crystal	functional	remark	result
LaSr on top of a-Al2O3	r2SCAN with HSE06 band edges	a learned potential made the glass; doubtful	Schottky barrier Φp 5.09 eV
GaIn on top of a-Al2O3	r2SCAN with HSE06 band edges	a learned potential made the glass; doubtful	Schottky barrier Φp 4.41 eV
TaTc on amorphous Al2O3	r2SCAN with HSE06 band edges	a learned potential made the glass; doubtful	Schottky barrier Φp 4.27 eV
Al3Zn on top of a-Al2O3	r2SCAN with HSE06 band edges	a learned potential made the glass; doubtful	Schottky barrier Φp 4.72 eV
a-SiO1.45N0.36/GaN stack	r2SCAN with hybrid band edges	a learned potential made the glass	valence band offset (barrier for holes from GaN into SiO1.45N0.36) 0.627 eV
CdNb on top of a-Al2O3	r2SCAN with HSE06 band edges	a learned potential made the glass; doubtful	Schottky barrier Φp 4.52 eV
V3Sn on top of a-ZrO2	r2SCAN with HSE06 band edges	a learned potential made the glass; doubtful	Schottky barrier Φp 3.80 eV
amorphous Ta0.7Al0.3O2.2 on 4H-SiC	r2SCAN with hybrid band edges	a learned potential made the glass	valence band offset (barrier for holes from 4H-SiC into Ta0.7Al0.3O2.2) 2.63 eV
AlSi on top of a-HfSiO4	r2SCAN with HSE06 band edges	a learned potential made the glass; doubtful	Schottky barrier Φp 4.87 eV
a-Ca0.8Hf0.2O1.2/GaN stack	r2SCAN with hybrid band edges	a learned potential made the glass	valence band offset (barrier for holes from GaN into Ca0.8Hf0.2O1.2) 0.716 eV
a-Ga0.9Hf0.1O1.13N0.28/GaN stack	r2SCAN with hybrid band edges	a learned potential made the glass	valence band offset (barrier for holes from GaN into Ga0.9Hf0.1O1.13N0.28) 0.418 eV
Fm-3m Ag (110)/Pm-3m CsPbCl3 (110) Schottky contact, lattice match 2	r2SCAN+rVV10 with HSE06 band edges	this method failed a lab check: a barrier's change between two metals on one substrate	Schottky barrier Φp 1.15 eV
a-B0.9Hf0.1O1.55/GaN stack	r2SCAN with hybrid band edges	a learned potential made the glass	valence band offset (barrier for holes from GaN into B0.9Hf0.1O1.55) 1.94 eV
a-Ba0.5Nb0.5O1.27N0.32/4H-SiC stack	r2SCAN with hybrid band edges	a learned potential made the glass	valence band offset (barrier for holes from 4H-SiC into Ba0.5Nb0.5O1.27N0.32) 1.73 eV
NbV on top of a-Al2O3	r2SCAN with HSE06 band edges	a learned potential made the glass; doubtful	Schottky barrier Φp 4.65 eV
a-Sc0.6Hf0.4O1.7/GaN stack	r2SCAN with hybrid band edges	a learned potential made the glass	valence band offset (barrier for holes from GaN into Sc0.6Hf0.4O1.7) 1.16 eV
a-AlBN2/GaN stack	r2SCAN with hybrid band edges	a learned potential made the glass	valence band offset (barrier for holes from GaN into AlBN2) -0.473 eV
a-Sc0.8Zn0.2O1.4/4H-SiC stack	r2SCAN with hybrid band edges	a learned potential made the glass	valence band offset (barrier for holes from 4H-SiC into Sc0.8Zn0.2O1.4) 1.97 eV
PtSr on top of a-Al2O3	r2SCAN with HSE06 band edges	a learned potential made the glass; doubtful	Schottky barrier Φp 5.01 eV
Tc3Zr on amorphous Al2O3	r2SCAN with HSE06 band edges	a learned potential made the glass; doubtful	Schottky barrier Φp 4.34 eV
amorphous Al0.6Ca0.4O1.3 on GaN	r2SCAN with hybrid band edges	a learned potential made the glass	valence band offset (barrier for holes from GaN into Al0.6Ca0.4O1.3) 1.27 eV
MoW on top of a-HfO2	r2SCAN with HSE06 band edges	a learned potential made the glass; doubtful	Schottky barrier Φp 3.98 eV
Mg3Ir on top of a-HfO2	r2SCAN with HSE06 band edges	a learned potential made the glass; doubtful	Schottky barrier Φp 4.56 eV
Ta3Ca on top of a-Al2O3	r2SCAN with HSE06 band edges	a learned potential made the glass; doubtful	Schottky barrier Φp 5.11 eV
Be on top of a-ZrO2	r2SCAN with HSE06 band edges	a learned potential made the glass; doubtful	Schottky barrier Φp 4.20 eV
Ni3Au on top of a-HfO2	r2SCAN with HSE06 band edges	a learned potential made the glass; doubtful	Schottky barrier Φp 3.46 eV
a-AlInO3/GaN stack	r2SCAN with hybrid band edges	a learned potential made the glass	valence band offset (barrier for holes from GaN into AlInO3) 1.51 eV
Ir3Ti on top of a-HfO2	r2SCAN with HSE06 band edges	a learned potential made the glass; doubtful	Schottky barrier Φp 3.45 eV
a-Al0.9Ca0.1O1.45/GaN stack	r2SCAN with hybrid band edges	a learned potential made the glass	valence band offset (barrier for holes from GaN into Al0.9Ca0.1O1.45) 1.69 eV
CdMg on top of a-HfO2	r2SCAN with HSE06 band edges	a learned potential made the glass; doubtful	Schottky barrier Φp 4.61 eV
NiTa on amorphous SiO2	r2SCAN with HSE06 band edges	a learned potential made the glass; doubtful	Schottky barrier Φp 5.17 eV
Ag on amorphous HfO2	r2SCAN with HSE06 band edges	a learned potential made the glass; doubtful	Schottky barrier Φp 3.87 eV